Computed values

Formula  Space group  Case  Theory  Remark  Result
wurtzite BeO  P63mc  interstitial Li, in the lowest form on its migration path  DFT (PBEsol)  not checked against measurements  lowest principal value of the defect elastic dipole, q = +1, Fermi energy at the valence-band maximum (expansion positive) 5.7 eV; intermediate principal component of the defect elastic dipole in charge state +1, Fermi energy at the valence-band maximum, positive for a defect that expands the host 5.7 eV; elastic dipole tensor, max. principal value (q = +1, E_F at VBM, > 0 for expansion) 9.9 eV
CuCl₂(001) surface  -  reaction Cu* + 2 Cl* + 2 CH3SH(g) → Cu vacancy + Cu(SCH3)2(g) + 2 HCl(g) at a top Cu atom (originally bonded to 4 Cl), cell area 1.67 nm²  RPBE//r2SCAN+rVV10  r2SCAN+rVV10 missed its lab check on which materials etch; a lower magnetic state may exist; its electronic state is in doubt  net reaction energy per atom removed 1.24 eV
rutile TiO₂/ZrO₂ (101) superlattice  -  Pc phase at zero stress, repeating sequence of 1 and 3 cation layers, referred to the undistorted rutile axes  PBEsol on r2SCAN+rVV10 geometries  not checked against measurements  average titanium Born charge along a 5.25 e; mean Born effective charge Z*_bb of Ti 5.73 e; Born effective charge along c averaged over all Ti ions 5.95 e; average zirconium Born charge along a 5.59 e; mean Born effective charge Z*_bb of Zr 5.61 e; Born effective charge along c averaged over all Zr ions 6.79 e
clean (111) surface of rhodium  -  band of the C-C stretch of CH bonded to two C and Rh (mixed with the skeletal bend at Rh bonded to two C and 9 Rh; the lower in wavenumber of 2 such; one mode per cell) at the reacting site before the step C5H5* + H* → CpH (earlier: CpH dissociates at a bond to H), simulation cell of 1.0 nm²  r2SCAN+rVV10  -  average length of the bonds undergoing the stretching vibration 1.467 Å; k_∥ (Cartesian, interatomic, along the bond) 21.7 eV/Å²; weight of the assigned motion in the band 60 %
sapphire (alumina)  -  C at the O position adjacent to a Cu interstitial defect (C_O–Cuᵢ), charge +1, spin 1, about C1 symmetry, nucleus: C with 1 Cu at 1.89 Å and 4 Al at 1.97 to 2.11 Å, part of the defect and with the most spin  r2SCAN on HSE06 geometries  -  site spin magnetisation (Voronoi-cell integration) 0.929 electrons
amorphous In-Ga-Zn-O (In:Ga:Zn = 3:2:1)  -  O atom (bonded to 2 In and 1 Zn; 2.95 Å from the defect) at an O vacancy holding one H (charge +1; as H on metal; the missing O was bonded to 3 In; nearest metals In at 2.0 Å, In at 2.5 Å, In at 3.2 Å, In at 3.3 Å and Ga at 3.5 Å)  HSE06 on r2SCAN geometries  such values missed their lab check; a learned potential made the glass  electric quadrupole coupling constant C_Q of the O-17 nucleus 4.64 MHz
tungsten disilicide  -  step edge parallel to [1-10] between (110) terraces, C11b structure, unreconstructed single-layer step from the (2 2 -1) vicinal with 15.6 Å terraces, PBEsol lowest-energy edge termination at midway chemical potentials, least-coordinated atom Si (5 neighbours), 1 extra Si per period relative to the crystal and its terraces  r2SCAN+rVV10 on rescaled PBEsol geometries  this method missed its lab check; not converged with the slab's thickness or the k-mesh  ledge energy per edge period with μ at the mean of its pure-element bounds 2 meV; ledge energy per unit length at the centre of the chemical potential window set by the pure elements 0.4 meV/Å
surface reaction Ru(CH₂CHCHCH₂)(CO)₃(ads) → Ru(CO)₃(ads) + CH₂CHCHCH₂(ads) on NH-covered Ru(0001) (7.5 NH per nm²)  -  A = 1.59 nm²  harmonic transition-state theory on r2SCAN+rVV10//rev-vdW-DF2  the same calculation in rev-vdW-DF2 missed its lab check on clean surfaces' barriers; the layer has a lower arrangement that the search missed; no saddle, and the path may rise further; may be too fast, as any rise to the separated fragments isn't counted  log10 of the reactive sticking coefficient at 300 °C, neglecting site blocking by the layer 0.0
reaction Zr(CH3O)(MeCp)2(CH3)(g) + 4 SiH3Cl(g) → ZrSi2(s) + MeCpH(g) + cyclo[C(CH2)CHCHCHCH](g) + 2 SiCl2(g) + 1/2 C2H4(g) + HCHO(g) + 7 H2(g)  -  MeCpH: 1-methylcyclopentadiene  optB88-vdW//rev-vdW-DF2  this method missed its lab check, putting depositions too far uphill  reaction energy (electronic) 7.23 eV; Gibbs free energy of reaction at 200 °C and 1 bar partial pressure of each gas 1.95 eV; Gibbs free energy of reaction at 300 °C and 1 bar partial pressure of each gas 0.99 eV; Gibbs free energy of reaction at 400 °C and 1 bar partial pressure of each gas 0.04 eV
gaseous RhF5  -  name: rhodium pentafluoride  binary-encounter-Bethe (BEB) theory on G0W0 levels//ωB97X-D3(BJ)  not checked against measurements  total EI cross section (200 eV) 9.74 Å²; total EI cross section (500 eV) 6.53 Å²; total EI cross section (1000 eV) 4.18 Å²
alpha-cristobalite SiO₂ (101) surface carrying 4.9 × 10¹⁴ single silanols/cm²  -  band of the O-H stretch of hydrogen-bonded OH bonded to Si (one mode per cell) at the reacting site after the step O-Ru(C5H5)* + H2O + H2O → O-Ru(OH)* + CpH + H2O (earlier: RuCp2 binds at O-H and loses Cp as CpH), simulation cell of 1.6 nm²  rev-vdW-DF2  such values missed their lab check in r2SCAN+rVV10; the product may have lower forms  harmonic vibrational frequency 3157 cm-1
amorphous InGaO_x (In/Ga = 1/5)  -  Ga atom (bonded to 4 O; 2.63 Å from the defect) at interstitial H (charge -1; as H on metal; nearest metals Ga at 1.5 Å, Ga at 2.2 Å, Ga at 2.6 Å, Ga at 3.2 Å and Ga at 3.3 Å)  r2SCAN meta-GGA  not checked against measurements; a learned potential made the glass; usually not the lowest form at this charge; without the cell's charged background, about 0.2 eV higher per unit of positive charge; with the core hole its sign may differ  Ga 1s binding energy shift without final-state effects, relative to the Ga average in the defect-free film -0.18 eV; initial-state ΔBE(Ga 1s) vs. the same atom without the defect 0.07 eV
pristine (010) facet of β-phase Ga₂O₃  -  C atom (bonded to 3 H and N; 2.3 Å above the adsorbate-free surface's top heavy atom) of intact adsorbed HfCp(NMe2)3, adsorbate coverage of 0.73 per nm²  r2SCAN on r2SCAN+rVV10 geometries  the surface is metastable, as it has a lower form; partly dissociated, with a bond stretched by over 18%; a bond of the surface opens  ground-state QTAIM charge of C 0.23 e; Bader charge on core-ionised C, counting the hole's positive charge -0.84 e; increase in the adsorbate's Bader electron population with the core hole (an overestimate of the charge transfer) 0.17
Si-Si bond oxidation by H₂O₂ in water (silicon cluster model Si(OH)₃-SiH₂F)  -  extra explicit H2O: 3, etchant: 1 mol/L, reaction type: multistep oxidation  LC-ωPBE-D3(BJ)/SMD//B3LYP-D4  this method missed its lab check  Gibbs free energy of the reactant complex relative to the separated reactants at 25 °C 16.1 kJ mol⁻¹; free energy ΔG_int at 25 °C of the reaction intermediate prior to bond scission relative to the free reactants 42.3 kJ mol⁻¹; Gibbs energy of the second transition state relative to the separated reactants (2 Si-O bonds form, Si-Si breaks, O-O breaks and H transfer, 25 °C) 81.2 kJ/mol; relative free energy of the product complex (PC) at 25 °C, with the sum of the isolated reactants set to zero -556.0 kJ mol⁻¹
bare CoSi2(111), ending in a Si-Co-Si trilayer  -  Br atom (bonded to Si and Co of the surface; one of 2 alike) of reacted SiBr4 (split into Br2Si (on Co and Si) and 2 × Br (on Co and Si)), coverage 0.91 per nm²  r2SCAN on r2SCAN+rVV10 geometries  other products may be lower  ground-state QTAIM charge of Br -0.53 e; Bader charge on core-ionised Br, counting the hole's positive charge -0.02 e; increase in the adsorbate's Bader electron population with the core hole (an overestimate of the charge transfer) 0.58; spread of initial-state Br 3d5/2 binding-energy shifts over like sites (maximum minus minimum) 0.07 eV
amorphous InGaO_x (In/Ga = 1/2)  -  In atom (bonded to 6 O; 3.69 Å from the defect) at interstitial H (charge -1; as H on metal; nearest metals Ga at 1.6 Å, In at 1.9 Å, Ga at 2.9 Å, Ga at 3.3 Å and In at 3.6 Å)  LAK on r2SCAN geometries  such values missed their lab check, which had only other elements; a learned potential made the glass; usually not the lowest form at this charge  ¹¹⁵In nuclear quadrupole coupling constant (C_Q) 100 MHz
the aqueous cleavage of the Mo-N bond of MoO2(OH)-NHMoO2OH (a cluster model of the oxidised surface of a nitride of Mo) by water  -  3 further explicit waters, in pure water, hydrolysis  PBE0-D3(BJ)/SMD//B3LYP-D4  this method missed its lab check; the metal has fewer neighbors than in many solids, so may react far more easily than its film; the metal may hold too few waters; ωB97M-V's barriers on metals are below measured ones; forms with a further bridge, which can be much lower, were left out  Gibbs free energy barrier at 25 °C (largest rise from the reactants or any preceding minimum) 2.4 kJ mol⁻¹; log10 of the per-bond transition state theory rate in s⁻¹ at 25 °C in pure H2O 12.4
amorphous In-Ga-Zn-O (In:Ga:Zn = 1:1:2)  -  Zn atom (bonded to 4 O; 3.44 Å from the defect) at an O vacancy holding one H (charge -1; as H on metal; the missing O was bonded to 1 In, 1 Ga and 2 Zn; nearest metals In at 2.0 Å, Zn at 2.0 Å, Zn at 2.1 Å, Ga at 2.2 Å and Zn at 3.4 Å)  r2SCAN meta-GGA  such values missed their lab check; a learned potential made the glass; metals trap two of the electrons, and in HSE06 such forms are almost never as stable as charge +1  C_Q(⁶⁷Zn) -20.9 MHz; electric field gradient asymmetry parameter 0.34
Mo(110)/m-HfO₂(010)/Mo(110) stack with 5.6 extra O atoms per nm²  -  Mo atom (bonded to 1 O at 2.03 Å, 8 Mo at 2.51 to 3.23 Å and 1 Y at 3.56 Å; bonded to the added Y; in the electrode's outer plane) at Y on Hf's site (3.0 Å into the monoclinic HfO2(010) from the electrode's outer plane) in a stack  PBEsol ΔSCF on r2SCAN geometries  atoms' shifts narrowly missed their lab check; one small model of the interface; atoms move off their sites  Mo 3d binding energy shift with respect to the same atom without the defect -0.13 eV; Mo 3d chemical shift due to initial-state effects, relative to the same atom in the defect-free system -0.20 eV; final-state relaxation contribution to the Mo 3d BE shift vs. the same atom with no defect 0.07 eV
tetragonal strontium titanate  I4/mcm, No. 140  vanadium at the Ti position, charge -1, spin 1, about C1 symmetry, nucleus: Ti with 6 O at 1.85 to 2.04 Å, 3.87 Å from the atom with the most spin  DD-PBE0 on HSE06 geometries  not checked against measurements; some of the distortion may be the host's own  nuclear quadrupole coupling constant C_Q of ⁴⁷Ti -17.5 MHz
TiB2  P6/mmm  Sc migration by the vacancy mechanism, on Ti's site, paired with a vacancy of Ti  RPBE on r2SCAN geometries  not checked against measurements; may not be converged with the cell's size  binding energy of the solute–vacancy pair (positive values mean binding) -0.11 eV
Al3Ti  I4/mmm  free-standing 1.37 nm thick (112) film, D022 structure, 6 atomic layers  PBEsol on rescaled r2SCAN geometries  functionals differ widely on its moments  Fermi-level DOS per atom 0.587 states/(eV atom)
Ir(111) surface with a (2×2) overlayer of O in fcc hollows at 0.25 ML coverage  -  band of the scissor of CH2 bonded to C and Ir (one mode per cell) at the reacting site after the step Ru(EtCp)2 → C14H17Ru* + H* (Ru(EtCp)2 dissociates at a C-H bond of an ethyl's CH3), simulation cell of 1.0 nm²  DFT (PBEsol)  not checked against measurements; the product may have lower forms  surface-normal component of the infrared intensity per cell 0.1 km/mol
diniobium nitride  P-31m, No. 162  Ca diffusion by exchange with a vacancy, Nb-site species + V_Nb pair, chemical-potential range cut off by elemental precipitation or spontaneous vacancies, stability against other compounds not imposed  RPBE on r2SCAN geometries  the same calculation in r2SCAN missed its lab check; diffusion in real samples may be far faster  diffusion activation energy at the equilibrium vacancy concentration under Nb-rich conditions 5.72 eV; diffusion activation energy at the equilibrium vacancy concentration under N-rich conditions 4.50 eV